* Nb (Im-3m), C in an interstitial position, most stable site, C next to 6 Nb: r2SCAN meta-GGA shortest C-Nb interatomic distance 2.09 angstrom, shortest distance from C to any Nb site of the undistorted host lattice 1.66 angstrom